Relaxed structures from a DFT study of La on Zr's site next to N on O's site in HfZrO4 (Pc)

They can include metastable forms and reference structures, such as a clean host or a free molecule. Learned potentials proposed many of the starting structures, and made any amorphous part.

A periodic cell (Hf24LaNO95Zr23), relaxed in DD-r2SCAN (20.5% exact exchange):
144
Lattice="-5.2573 -10.0683 5.0593 -5.2122 5.0342 -10.1186 5.2723 -5.0342 -10.1186" pbc="T T T"
Zr -0.12 -1.186 -17.694
O -1.342 -4.862 -16.451
O -1.357 0.183 -16.434
O -0.683 -2.189 -15.891
Hf -2.422 -6.191 -15.172
Hf 0.207 -3.869 -15.156
Hf -2.401 -1.174 -15.156
O -1.241 -4.794 -13.963
O -3.817 -5.25 -13.903
O -3.782 -0.184 -13.911
O -1.164 0.186 -13.916
O -4.571 -7.942 -13.356
O -1.989 -7.3 -13.448
O -4.504 -2.896 -13.351
O 0.728 -2.86 -13.36
O -1.901 -2.144 -13.329
Zr -2.791 -8.924 -12.662
La 0.049 -6.468 -12.649
Zr -5.366 -6.214 -12.64
Zr -2.694 -3.897 -12.633
Zr 2.524 -3.826 -12.638
Zr -0.116 -1.172 -12.631
Zr -2.737 1.173 -12.643
O -4.004 -10.27 -11.37
O -1.374 -9.875 -11.377
O -3.98 -5.233 -11.37
O 3.937 -4.841 -11.381
O -3.964 -0.207 -11.374
O -1.364 0.2 -11.374
O 1.382 -5.125 -11.309
O -1.362 -4.855 -11.324
O -3.327 -7.89 -10.838
O -5.935 -7.218 -10.82
O -3.296 -2.861 -10.8
O 1.928 -2.785 -10.835
O -5.924 -2.229 -10.828
O -0.677 -2.169 -10.813
O -3.331 2.165 -10.829
O -0.739 -7.283 -10.564
Hf -2.432 -11.238 -10.111
Hf 0.229 -8.954 -10.069
Hf -5.041 -8.901 -10.12
Hf -2.419 -6.216 -10.083
Hf 2.838 -6.147 -10.107
Hf -5.024 -3.884 -10.116
Hf 0.205 -3.862 -10.119
Hf -2.407 -1.175 -10.122
Hf -5.02 1.145 -10.107
O -3.802 -10.254 -8.854
O -6.43 -4.861 -8.883
O 4.043 -4.845 -8.864
O -3.8 -0.194 -8.862
O -1.174 0.199 -8.86
O -1.183 -9.879 -8.842
O -3.81 -5.225 -8.837
O 1.429 -5.231 -8.831
O -1.179 -4.83 -8.828
O -6.416 0.178 -8.842
O -1.899 -12.209 -8.308
O -4.533 -7.917 -8.31
O -7.161 -7.2 -8.316
O 3.34 -7.205 -8.333
O -4.544 -2.899 -8.274
O 0.715 -2.866 -8.307
O -7.137 -2.175 -8.268
O -1.913 -2.148 -8.291
O -4.538 2.167 -8.328
O 0.712 -7.939 -8.246
O -1.955 -7.147 -8.183
Zr -0.131 -11.243 -7.566
Zr -2.758 -8.887 -7.569
Zr 2.504 -8.887 -7.559
Zr -5.383 -6.233 -7.616
Zr -0.13 -6.216 -7.593
Zr -8.023 -3.861 -7.611
Zr -2.745 -3.852 -7.583
Zr 2.48 -3.849 -7.573
Zr -5.362 -1.168 -7.583
Zr -0.128 -1.172 -7.598
Zr -2.76 1.198 -7.592
O -6.636 -4.856 -6.373
O 1.244 -10.256 -6.293
O -4.008 -10.22 -6.307
O -1.371 -9.863 -6.305
O -3.982 -5.274 -6.292
O -9.242 -5.248 -6.325
O 1.239 -5.23 -6.306
O -1.369 -4.83 -6.289
O -4.002 -0.174 -6.335
O -1.369 0.213 -6.336
O -0.706 -12.236 -5.759
O -5.959 -7.214 -5.798
O -8.578 -2.861 -5.8
O 1.918 -2.859 -5.766
O -3.349 -2.837 -5.797
O -0.692 -2.171 -5.769
O -3.328 2.203 -5.791
O -3.306 -7.883 -5.733
O 1.924 -7.892 -5.743
O -0.696 -7.188 -5.713
O -5.918 -2.142 -5.711
Hf -5.119 -3.896 -5.213
Hf 0.192 -13.925 -5.067
Hf -7.687 -6.214 -5.069
Hf -2.372 -6.218 -5.06
Hf 0.194 -3.866 -5.059
Hf -2.421 -1.144 -5.119
Hf -2.441 -11.211 -5.045
Hf -5.058 -8.866 -5.045
Hf 0.2 -8.908 -5.041
O -6.497 -4.909 -3.881
O -3.714 -0.082 -3.875
O -3.824 -10.215 -3.79
O -1.205 -9.855 -3.787
O -9.103 -5.25 -3.812
O -1.168 -4.841 -3.762
O -1.161 0.201 -3.812
O -3.887 -4.972 -3.688
O -4.521 -7.805 -3.263
O -1.987 -2.087 -3.276
O -1.944 -12.21 -3.235
O -7.164 -7.198 -3.247
O -1.945 -7.144 -3.228
N -4.425 -3.64 -3.219
O 0.677 -2.873 -3.25
Zr -0.138 -1.154 -2.559
Zr -2.768 -8.873 -2.519
Zr -0.111 -6.25 -2.512
Zr -5.414 -6.139 -2.489
Zr -2.512 -3.764 -2.344
O -4.018 -10.256 -1.271
O -1.395 -9.892 -1.271
O -3.93 -5.293 -1.184
O -1.317 -4.935 -1.18
O -0.831 -2.305 -0.845
O -3.31 -7.937 -0.676
O -5.953 -7.195 -0.707
O -3.415 -2.766 -0.727
Hf -2.449 -11.235 -0.015
Hf -5.073 -8.89 -0.015
Hf -2.44 -6.251 0.037
O -3.836 -10.261 1.244
O -3.812 -5.232 1.309
O -4.563 -7.899 1.799

A periodic cell (Hf24LaNO95Zr23, charge +2), relaxed in r2SCAN:
144
Lattice="-5.2808 -10.1022 5.078 -5.2348 5.0511 -10.1561 5.2962 -5.0511 -10.1561" pbc="T T T"
Zr -0.096 -1.181 -17.741
O -1.355 -4.859 -16.517
O -1.366 0.183 -16.46
O -0.67 -2.164 -15.915
Hf -2.421 -6.221 -15.24
Hf 0.217 -3.862 -15.219
Hf -2.425 -1.182 -15.214
O -3.845 -5.267 -13.973
O -1.282 -4.754 -14.038
O -3.804 -0.177 -13.962
O -1.164 0.186 -13.947
O -1.986 -7.297 -13.499
O -4.519 -2.856 -13.466
O 0.706 -2.896 -13.38
O -1.926 -2.113 -13.37
O -4.526 -7.979 -13.349
Zr -2.698 -9.002 -12.797
Zr -2.764 -3.842 -12.759
La 0.001 -6.31 -12.658
Zr -5.38 -6.245 -12.714
Zr 2.555 -3.843 -12.66
Zr -0.124 -1.218 -12.653
Zr -2.769 1.179 -12.678
O -3.977 -10.135 -11.393
O -1.292 -9.893 -11.443
O -4.036 -5.185 -11.431
O 3.931 -4.851 -11.393
O -1.351 -4.726 -11.376
O -4.017 -0.204 -11.412
O -1.389 0.204 -11.407
O 1.381 -5.106 -11.28
O 1.935 -2.765 -10.87
O -5.958 -2.183 -10.906
O -3.359 2.183 -10.88
O -2.715 -7.807 -10.758
O -5.805 -7.249 -10.84
O -3.316 -2.882 -10.822
O -0.673 -2.13 -10.808
Hf -2.393 -11.279 -10.168
Hf -5.082 1.165 -10.158
Hf 0.281 -9.108 -10.089
Hf -5.129 -8.981 -10.073
N -1.426 -7.594 -10.077
Hf 2.837 -6.209 -10.141
Hf -2.532 -5.793 -10.147
Hf -5.11 -3.816 -10.131
Hf 0.252 -3.791 -10.109
Hf -2.449 -1.162 -10.15
O -3.82 -10.324 -8.878
O -6.437 -4.876 -8.885
O 4.081 -4.866 -8.868
O -1.172 -4.837 -8.854
O -3.831 -0.174 -8.89
O -6.469 0.192 -8.9
O -1.199 0.207 -8.889
O -1.179 -9.971 -8.843
O -3.85 -5.151 -8.815
O 1.462 -5.229 -8.827
O -1.834 -7.351 -8.693
O -1.917 -12.279 -8.357
O -4.468 -7.911 -8.381
O 0.725 -7.921 -8.378
O -7.171 -2.185 -8.357
O -7.149 -7.252 -8.348
O 3.348 -7.213 -8.322
O 0.737 -2.866 -8.292
O -4.56 -2.843 -8.322
O -1.918 -2.133 -8.32
O -4.573 2.176 -8.343
Zr -0.129 -11.344 -7.566
Zr -2.797 -9.026 -7.583
Zr 2.512 -8.909 -7.596
Zr -5.403 -6.248 -7.605
Zr -0.047 -6.194 -7.595
Zr -8.035 -3.874 -7.616
Zr 2.525 -3.858 -7.582
Zr -5.405 -1.153 -7.602
Zr -0.133 -1.145 -7.617
Zr -2.783 1.194 -7.62
Zr -2.762 -3.779 -7.533
O -6.669 -4.891 -6.358
O -4.028 -10.269 -6.338
O 1.235 -10.272 -6.34
O -1.401 -9.943 -6.315
O -9.29 -5.258 -6.332
O -4.012 -5.248 -6.339
O 1.247 -5.234 -6.306
O -1.377 -4.885 -6.344
O -4.017 -0.171 -6.331
O -1.378 0.221 -6.332
O -3.35 -7.905 -5.858
O -0.746 -7.304 -5.935
O -0.705 -12.306 -5.757
O 1.916 -7.896 -5.794
O -5.975 -7.255 -5.797
O -8.631 -2.858 -5.813
O 1.978 -2.873 -5.751
O -3.337 -2.843 -5.77
O -5.967 -2.189 -5.776
O -0.701 -2.189 -5.799
O -3.367 2.266 -5.83
Hf 0.198 -13.997 -5.063
Hf -5.096 -8.933 -5.07
Hf 0.172 -8.937 -5.09
Hf -7.72 -6.254 -5.103
Hf -2.44 -6.25 -5.103
Hf -5.089 -3.915 -5.123
Hf 0.196 -3.849 -5.07
Hf -2.415 -1.139 -5.079
Hf -2.437 -11.258 -5.037
O -6.484 -4.911 -3.858
O -3.73 -0.07 -3.86
O -3.836 -10.294 -3.813
O -1.199 -9.898 -3.802
O -3.823 -5.389 -3.832
O -9.11 -5.291 -3.822
O -1.205 -4.862 -3.834
O -1.149 0.171 -3.802
O -1.896 -7.251 -3.308
O -7.193 -7.223 -3.265
O -4.545 -3.161 -3.331
O 0.683 -2.885 -3.256
O -1.983 -2.159 -3.251
O -1.921 -12.26 -3.23
O -4.564 -7.978 -3.249
Zr -5.39 -6.26 -2.568
Zr -0.148 -6.216 -2.561
Zr -2.785 -3.925 -2.59
Zr -2.769 -8.927 -2.531
Zr -0.159 -1.19 -2.524
O -4.025 -10.31 -1.254
O -1.398 -9.936 -1.251
O -3.967 -5.299 -1.263
O -1.403 -4.859 -1.262
O -3.623 -2.738 -0.801
O -3.329 -7.938 -0.705
O -5.963 -7.228 -0.701
O -0.805 -2.227 -0.718
Hf -2.435 -11.271 0.013
Hf -5.073 -8.937 -0.004
Hf -2.433 -6.25 -0.009
O -3.815 -10.308 1.264
O -3.843 -5.268 1.276
O -4.582 -7.951 1.813

A periodic cell (Hf24LaNO95Zr23, charge +1, net moment 1 μB), relaxed in r2SCAN:
144
Lattice="-5.2808 -10.1022 5.078 -5.2348 5.0511 -10.1561 5.2962 -5.0511 -10.1561" pbc="T T T"
Zr -0.06 -1.186 -17.746
O -1.338 -4.884 -16.481
O -1.35 0.184 -16.502
O -0.661 -2.182 -15.939
Hf -2.384 -6.227 -15.188
Hf 0.233 -3.858 -15.21
Hf -2.411 -1.172 -15.234
O -1.226 -4.741 -13.974
O -3.819 -0.196 -13.994
O -1.187 0.211 -13.993
O -3.822 -5.264 -13.944
O 0.811 -2.805 -13.47
O -4.565 -7.941 -13.437
O -1.925 -7.256 -13.446
O -4.539 -2.898 -13.409
O -1.914 -2.129 -13.4
Zr 2.717 -3.807 -12.859
Zr -2.754 -8.914 -12.725
Zr -5.379 -6.243 -12.671
Zr -2.747 -3.872 -12.674
Zr -0.122 -1.168 -12.749
Zr -2.759 1.186 -12.722
La 0.04 -6.209 -12.496
O -3.999 -10.278 -11.423
O -1.35 -9.868 -11.432
O -4.057 -5.226 -11.396
O 3.818 -4.92 -11.431
O -3.998 -0.179 -11.438
O -1.358 0.241 -11.434
N 1.264 -4.191 -11.288
O -1.517 -4.807 -11.231
O -3.362 -7.901 -10.906
O -5.971 -7.237 -10.87
O 1.878 -3.051 -10.857
O -3.358 -2.814 -10.88
O -5.963 -2.173 -10.877
O -0.694 -2.116 -10.934
O -3.329 2.193 -10.883
O -0.779 -7.25 -10.533
Hf -2.422 -11.225 -10.202
Hf -5.07 -8.919 -10.166
Hf -5.078 -3.858 -10.158
Hf -2.443 -1.135 -10.209
Hf -5.045 1.152 -10.159
Hf 0.214 -8.925 -10.118
Hf -2.521 -6.257 -10.08
Hf 2.925 -6.273 -10.045
Hf -0.185 -3.674 -9.805
O 1.381 -5.222 -8.983
O -3.817 -10.259 -8.917
O -1.176 -9.863 -8.887
O -3.88 -5.235 -8.862
O 4.095 -4.874 -8.879
O -6.461 -4.848 -8.896
O -3.802 -0.208 -8.89
O -6.439 0.195 -8.878
O -1.208 0.167 -8.89
O -1.296 -4.947 -8.744
O -1.769 -2.341 -8.54
O -1.881 -12.16 -8.398
O -7.179 -2.165 -8.351
O 0.758 -7.961 -8.296
O -4.568 -7.936 -8.341
O -7.196 -7.207 -8.331
O 3.368 -7.235 -8.311
O -4.529 -2.866 -8.344
O -4.548 2.163 -8.349
O -1.998 -7.21 -8.174
O 0.744 -2.848 -8.192
Zr -0.104 -11.244 -7.628
Zr 2.527 -8.96 -7.568
Zr -2.784 -8.945 -7.597
Zr -0.147 -6.3 -7.59
Zr -5.428 -6.237 -7.616
Zr -8.036 -3.855 -7.609
Zr -2.815 -3.893 -7.58
Zr 2.506 -3.891 -7.615
Zr -5.395 -1.185 -7.599
Zr -0.14 -1.113 -7.575
Zr -2.776 1.2 -7.614
O 1.253 -5.26 -6.374
O -3.98 -10.376 -6.325
O 1.261 -10.298 -6.32
O -1.349 -9.904 -6.329
O -4.021 -5.262 -6.332
O -9.324 -5.226 -6.333
O -6.687 -4.884 -6.348
O -1.386 -4.857 -6.287
O -4.022 -0.179 -6.333
O -1.389 0.2 -6.339
O -0.813 -12.355 -5.872
O 1.951 -7.926 -5.769
O -5.955 -7.239 -5.764
O 1.947 -2.885 -5.76
O -8.643 -2.835 -5.791
O -3.342 -2.837 -5.842
O -5.983 -2.22 -5.804
O -0.709 -2.186 -5.814
O -3.32 2.23 -5.821
O -3.335 -7.976 -5.736
O -0.671 -7.245 -5.748
Hf 0.186 -13.967 -5.083
Hf -5.086 -8.941 -5.076
Hf 0.227 -8.928 -5.06
Hf -2.437 -6.257 -5.088
Hf -7.712 -6.237 -5.077
Hf -5.084 -3.903 -5.09
Hf 0.186 -3.891 -5.103
Hf -2.431 -1.188 -5.09
Hf -2.389 -11.204 -5.047
O -3.687 -0.069 -3.854
O -3.84 -10.314 -3.8
O -1.221 -9.941 -3.837
O -3.821 -5.348 -3.818
O -9.099 -5.245 -3.822
O -6.463 -4.883 -3.83
O -1.205 -4.866 -3.801
O -1.116 0.191 -3.835
O -4.489 -3.025 -3.369
O -1.936 -12.303 -3.313
O -7.196 -7.213 -3.256
O -1.923 -7.235 -3.26
O 0.687 -2.89 -3.276
O -1.928 -2.156 -3.283
O -4.602 -7.981 -3.225
Zr -2.779 -3.897 -2.593
Zr -2.79 -8.905 -2.536
Zr -5.398 -6.225 -2.546
Zr -0.148 -6.24 -2.545
Zr -0.135 -1.206 -2.533
O -1.426 -9.911 -1.273
O -4.001 -5.181 -1.255
O -4.034 -10.281 -1.243
O -1.396 -4.834 -1.243
O -3.486 -2.621 -0.851
O -3.343 -7.885 -0.725
O -5.967 -7.206 -0.713
O -0.719 -2.216 -0.689
Hf -2.467 -11.272 0.006
Hf -5.056 -8.885 -0.013
Hf -2.437 -6.208 -0.004
O -3.832 -10.278 1.275
O -3.83 -5.234 1.272
O -4.586 -7.912 1.807

A periodic cell (Hf24LaNO95Zr23), relaxed in r2SCAN:
144
Lattice="-5.2808 -10.1022 5.078 -5.2348 5.0511 -10.1561 5.2962 -5.0511 -10.1561" pbc="T T T"
Zr -0.119 -1.19 -17.762
O -1.351 -4.879 -16.509
O -1.366 0.184 -16.492
O -0.685 -2.199 -15.947
Hf -2.43 -6.212 -15.231
Hf 0.209 -3.883 -15.214
Hf -2.41 -1.178 -15.214
O -3.828 -5.27 -13.954
O -1.242 -4.808 -14.014
O -3.793 -0.186 -13.962
O -1.164 0.189 -13.967
O -1.999 -7.321 -13.498
O -4.593 -7.97 -13.407
O -4.527 -2.908 -13.402
O 0.727 -2.874 -13.408
O -1.913 -2.149 -13.379
Zr -2.802 -8.955 -12.711
La 0.048 -6.489 -12.695
Zr -5.388 -6.235 -12.69
Zr -2.704 -3.91 -12.684
Zr 2.538 -3.839 -12.688
Zr -0.115 -1.176 -12.681
Zr -2.747 1.177 -12.692
O -4.024 -10.304 -11.409
O -1.383 -9.908 -11.415
O -4 -5.251 -11.41
O -1.369 -4.873 -11.365
O 3.953 -4.856 -11.42
O -3.984 -0.209 -11.413
O -1.373 0.2 -11.412
O 1.386 -5.144 -11.349
O -3.341 -7.914 -10.876
O -5.961 -7.245 -10.859
O 1.937 -2.793 -10.873
O -5.951 -2.24 -10.867
O -0.68 -2.18 -10.851
O -3.345 2.174 -10.866
O -3.31 -2.869 -10.838
O -0.743 -7.311 -10.603
Hf -2.441 -11.277 -10.151
Hf -5.062 -8.931 -10.16
Hf -5.045 -3.897 -10.156
Hf 0.208 -3.874 -10.158
Hf -2.416 -1.18 -10.162
Hf 0.232 -8.987 -10.108
Hf -2.428 -6.238 -10.123
Hf 2.854 -6.166 -10.147
Hf -5.041 1.149 -10.148
O -3.814 -10.292 -8.887
O -1.183 -9.91 -8.874
O 1.44 -5.251 -8.863
O -3.822 -5.246 -8.87
O -6.453 -4.875 -8.916
O 4.065 -4.859 -8.897
O -1.179 -4.844 -8.862
O -3.812 -0.197 -8.895
O -6.44 0.182 -8.874
O -1.174 0.202 -8.892
O 3.351 -7.226 -8.363
O -4.563 2.171 -8.359
O -1.912 -12.247 -8.338
O 0.712 -7.967 -8.277
O -4.556 -7.946 -8.342
O -7.195 -7.222 -8.347
O -4.567 -2.91 -8.307
O 0.715 -2.878 -8.339
O -7.172 -2.179 -8.299
O -1.925 -2.153 -8.322
O -1.965 -7.17 -8.215
Zr -0.13 -11.281 -7.596
Zr -2.769 -8.918 -7.6
Zr 2.516 -8.916 -7.59
Zr -5.404 -6.253 -7.646
Zr -0.129 -6.236 -7.625
Zr -8.057 -3.873 -7.642
Zr -2.757 -3.865 -7.614
Zr 2.493 -3.861 -7.604
Zr -5.385 -1.172 -7.615
Zr -0.128 -1.176 -7.629
Zr -2.771 1.202 -7.623
O -6.667 -4.871 -6.393
O -4.024 -0.175 -6.355
O -1.379 0.215 -6.356
O -4.029 -10.256 -6.327
O 1.247 -10.292 -6.313
O -1.38 -9.895 -6.325
O -9.284 -5.267 -6.345
O -4.001 -5.294 -6.312
O 1.242 -5.248 -6.326
O -1.376 -4.844 -6.31
O -0.709 -12.279 -5.778
O -3.321 -7.907 -5.752
O 1.932 -7.916 -5.761
O -5.986 -7.242 -5.817
O -8.615 -2.868 -5.819
O 1.926 -2.865 -5.786
O -3.364 -2.844 -5.817
O -0.696 -2.18 -5.788
O -3.343 2.213 -5.811
O -0.699 -7.216 -5.734
O -5.945 -2.154 -5.731
Hf -5.138 -3.909 -5.233
Hf 0.195 -13.971 -5.089
Hf -2.451 -11.248 -5.066
Hf -5.079 -8.895 -5.065
Hf 0.203 -8.939 -5.062
Hf -7.719 -6.233 -5.091
Hf -2.377 -6.242 -5.082
Hf 0.195 -3.878 -5.08
Hf -2.433 -1.149 -5.14
O -6.524 -4.923 -3.896
O -3.727 -0.084 -3.889
O -3.836 -10.252 -3.803
O -1.205 -9.886 -3.8
O -9.14 -5.271 -3.827
O -1.168 -4.854 -3.777
O -1.162 0.205 -3.826
O -3.898 -4.994 -3.699
O -4.547 -7.835 -3.275
O -7.201 -7.219 -3.26
O 0.678 -2.884 -3.262
O -1.997 -2.091 -3.291
O -1.956 -12.249 -3.249
O -1.959 -7.164 -3.241
N -4.448 -3.645 -3.228
Zr -0.136 -1.156 -2.572
Zr -2.78 -8.903 -2.53
Zr -0.111 -6.27 -2.524
Zr -5.438 -6.158 -2.499
Zr -2.521 -3.771 -2.352
O -4.04 -10.291 -1.273
O -1.404 -9.926 -1.273
O -3.951 -5.313 -1.183
O -1.327 -4.952 -1.181
O -0.833 -2.314 -0.845
O -3.325 -7.962 -0.676
O -5.98 -7.223 -0.707
O -3.428 -2.775 -0.723
Hf -2.458 -11.273 -0.017
Hf -5.095 -8.92 -0.018
Hf -2.45 -6.273 0.035
O -3.849 -10.298 1.249
O -3.824 -5.251 1.316
O -4.588 -7.927 1.806
